Simulation summary

[HSE06 on r2SCAN geometries] am-InGaZnO4, In atom (bonded to 5 O; to 6 O without the defect; 2.42 Å from the defect) at an O vacancy (charge 0; the missing O was bonded to 3 In and 1 Zn; nearest metals In at 1.5 Å, In at 2.0 Å, In at 2.4 Å, Zn at 2.5 Å and Zn at 3.1 Å) (remark: such values missed their lab check, which had only other elements; a learned potential made the glass): QCC C_Q for In-115 = -120 MHz
[r2SCAN molecular dynamics] Cl-passivated 2×1 Si(100) surface with each dimer atom capped by a single Cl, one impact of a neutral 25 eV Ar atom, incident along the normal, on a line that passes 1.91 Å from Si 1.2 Å below the top and 0.14 Å from Si 2.5 Å below the top, slab at 0 K, depths below the host's highest atom, negative above it (remark: one trajectory, not a mean): distance between the projectile and the closest atom at time 557.2 fs = 2.65 Å
[r2SCAN with semicore states] amorphous 2:2:1 indium-gallium-zinc oxide, O atom (bonded to 1 In and 2 Ga at 1.82 to 2.14 Å), quenched structure 5, no defects (remark: such values missed their lab check; a learned potential made the glass; the sign means little, as η is near 1): oxygen-17 quadrupolar coupling C_Q = -4.72 MHz
[r2SCAN molecular dynamics] initially bare TiN(100), then modified (N replaced by O: 1.4 per nm²), recoil ejection of TiO from the surface, kick along the outward normal to the group TiO as a whole with ligands that it shared with its neighbours, which has 4 Ti-N and 4 O-Ti bonds to the surface and whose Ti lies 0.20 Å below the highest atom, 0.71 nm² cell at 0 K, one trajectory after a recoil of 11.17 eV: attractive force drawing TiO back to the surface after 9.22 fs = 2.91 eV/Å, attractive force drawing TiO back to the surface after 19.4 fs = 4.29 eV/Å, attractive force drawing TiO back to the surface after 30.78 fs = 5.13 eV/Å, attractive force drawing TiO back to the surface after 44.48 fs = 3.21 eV/Å, attractive force drawing TiO back to the surface after 60.38 fs = 1.81 eV/Å, attractive force drawing TiO back to the surface after 82.83 fs = 1.34 eV/Å
[HSE06] wurtzite GaN with Sc on 33.3% of the cation sites, with the dopants confined to every second basal plane, stress-free, Ga32Sc16N48 cell (remark: not checked against measurements): c-axis longitudinal speed of sound under open-circuit conditions = 7.42 km s⁻¹
[r2SCAN+rVV10] a proton bound to O at the 180° domain wall on (110) in polar orthorhombic (Pca21) HfO2, with the tetragonal pattern reversed and the polar layers in register, charge +1, defect at (0.25, 0.75, 0.25) of the non-polar parent's cell, 3-fold O site, one defect per 73 Å² of wall, wall moving with oxygen crossing the cation plane (remark: not checked against measurements; depends on the cell's width): intrinsic domain-wall motion barrier (no defect) for the same wall area = 0.264 eV
[harmonic transition-state theory on optB88-vdW//rev-vdW-DF2] the reaction SiH2Br2* → SiHBr2* + H* on Si-terminated tetragonal WSi2(112) (remark: the same calculation in rev-vdW-DF2 missed its lab check on barriers): log₁₀ of the forward rate constant k_f (s⁻¹) at 200 °C = 6.3, log₁₀ of the forward rate constant k_f (s⁻¹) at 300 °C = 7.3, log₁₀ of the forward rate constant k_f (s⁻¹) at 400 °C = 8.1, common logarithm of the rate constant of the back reaction in s⁻¹ per site, at 300 °C and unit coverages = -3.5, log₁₀ of the surface reaction probability per collision from the gas phase at 300 °C = -4.7
[r2SCAN] amorphous 2:1:2 indium-gallium-zinc oxide, In atom (with a share of the trapped electrons; neighbours O at 2.02, 2.08, 2.13 and 2.44 Å; nearest metal Zn at 2.72 Å; 2.02 Å from the defect) at an O vacancy (charge 0; the missing O was bonded to 1 In and 3 Zn; nearest metals Zn at 1.5 Å, Zn at 1.6 Å, In at 2.0 Å, Zn at 3.1 Å and Ga at 3.6 Å) (remark: such values missed their lab check, which had only other elements; a learned potential made the glass; the sign means little, as η is near 1): QCC C_Q for In-115 = 192 MHz, η_Q = 0.95
[r2SCAN + T-matrix and Boltzmann transport] 4H-SiC in P63mc, Ge on C's site, 4H polytype, hexagonal (h) C site, neutral, 1e20 defects/cm³, 300 K, relaxation-time approximation (remark: this method missed its lab check): phonon frequency at 50% cumulative lattice thermal conductivity = 2.6 THz, MFP below which phonons contribute 50% of the lattice thermal conductivity = 1600 nm
[optB88-vdW//rev-vdW-DF2] *Rh(CH2CHCH2)3 → *Rh(CH2CHCH2)2(CH2CHCH) + *H on NH*-precovered Rh(111), 3.8 NH* nm⁻², surface cell area 1.57 nm² (remark: the same calculation in rev-vdW-DF2 missed its lab check on clean surfaces' barriers; any barrier to entering the layer is left out): transition-state level on the energy profile, with the gas-phase reactant as zero = -0.09 eV
[RPBE//rev-vdW-DF2] CH3F adsorbed on Ir(111) (remark: the same calculation in rev-vdW-DF2 missed its lab check): adsorption energy, with more negative values meaning stronger binding = 0.15 eV, energy of formation from CH4(g), HF(g) and H2(g) = 1.36 eV
[r2SCAN+rVV10//rev-vdW-DF2] reaction SiClF2(a) → SiClF(a) + F(a) on IrSi(011), Si termination, b < a < c axis convention (remark: not checked against measurements): reaction energy for separately adsorbed reactants and products = -0.47 eV
[harmonic transition-state theory on r2SCAN+rVV10//rev-vdW-DF2] reaction Co(Cp)* → Co* + (Cp)* on Si-terminated CoSi2(111) precovered with 16.1 Si per nm², surface cell area 1.12 nm² (remark: the same calculation in rev-vdW-DF2 missed its lab check on clean surfaces' barriers): log₁₀ of the forward rate constant k_f (s⁻¹) at 200 °C = -7.1, log₁₀ of the forward rate constant k_f (s⁻¹) at 300 °C = -3.6, log₁₀ of the forward rate constant k_f (s⁻¹) at 400 °C = -1.2, common logarithm of the rate constant of the back reaction in s⁻¹ per site, at 300 °C and unit coverages = 8.1
[PBE0-D3(BJ)] gaseous TeH (remark: spin-orbit coupling is treated only roughly): interatomic distance between the central tellurium atom and the hydrogen atom of the ligand = 1.659 Å, intrinsic atomic orbital (IAO) charge of the central Te atom = 0.00 e, q(Te) of the central atom from Bader analysis = 0.21 e
[r2SCAN+rVV10] H/Al(100) with 3.1 H atoms nm⁻² adsorbed on the originally clean surface, 1.27 nm² surface cell (remark: from a provisional projection): bond-averaged H-Al ICOHP for added H atoms with Al coordination number 2 = -3.14 eV, ⟨ICOBI⟩(H–Al), added H, CN_Al = 2 = 0.40
[one-shot HSE06 on r2SCAN+rVV10 orbitals and geometries] a free-standing (110) film of 8 cation layers cut from polar orthorhombic (Pca21) HfO2, polar axis c, with 3 HF taken up on each face per 36 Å² cell (remark: not checked against measurements; sensitive to the arrangement of H; the k-mesh can miss a band edge): electron affinity (EA) based on the bulk conduction band edge, averaged over the top and bottom surfaces = 2.38 eV